First-principles data

ωB97M-V//ωB97X-D3(BJ) predicts that gaseous PF2Cl (name: chlorodifluorophosphine) has a change in the cation's energy on relaxing from the neutral's geometry of -0.69 eV.

RPBE//rev-vdW-DF2 gives the reaction Ta(cyclo[CCHCHCHCH])(Cp)* → Ta(Cp)* + cyclo[CCHCHCHCH]* on Si-terminated TaSi2(10-12) (remark: this method puts whole depositions too far uphill) a reaction energy (each species adsorbed separately) of -0.66 eV.

r2SCAN+rVV10 gives the reaction Zr(OiPr)3* + F* → Zr vacancy + ZrF(OiPr)3(g) at a top Zr atom (originally bonded to 6 F) on (100) surface of β-ZrF4 (1.54 nm² slab cell) (remark: not checked against measurements; a state may be metastable) a desorption energy of the etch product of 4.06 eV.

r2SCAN predicts that an amorphous multicomponent oxide with In, Ga and Zn cations in a mole ratio of 1:2:1 (in the absence of defects) (remark: such values missed their lab check; a learned potential made the glass) has a mean size of the quadrupole coupling C_Q of ⁶⁷Zn (highest of 4 quenched samples) of 25.1 MHz, a scatter (1σ) of the mean size of the quadrupole coupling C_Q of ⁶⁷Zn (over 4 quenched samples) of 1.6 MHz, a mean size of the quadrupole coupling C_Q of ⁷¹Ga (mean over 4 quenched samples) of 16.5 MHz, a mean size of the quadrupole coupling C_Q of ⁷¹Ga (lowest of 4 quenched samples) of 15.5 MHz, a mean size of the quadrupole coupling C_Q of ⁷¹Ga (highest of 4 quenched samples) of 17.3 MHz and a scatter (1σ) of the mean size of the quadrupole coupling C_Q of ⁷¹Ga (over 4 quenched samples) of 0.9 MHz.